Calculated properties

* α-cristobalite SiO2(101) with 4.9 single silanols per nm², N atom (in C8H21N2Sn; bonded to 2 C and Sn; accepting an H bond from O; one of 2 alike) of the adsorbed product of the step O-H* + Sn(tBu)(NMe2)3 → O-Sn(tBu)(NMe2)2* + HNMe2, coverage 0.61 per nm²: r2SCAN ΔSCF on r2SCAN+rVV10 geometries (remark: not checked against measurements; the product may have lower forms) core-level N 1s binding-energy shift (relative to N bonded to 2 C and Sn in gaseous Sn(tBu)(NMe2)3) 0.95 eV, initial-state part of the N 1s shift (relative to N bonded to 2 C and Sn in gaseous Sn(tBu)(NMe2)3) 1.70 eV, final-state (screening) part of the N 1s shift (relative to N bonded to 2 C and Sn in gaseous Sn(tBu)(NMe2)3) -0.75 eV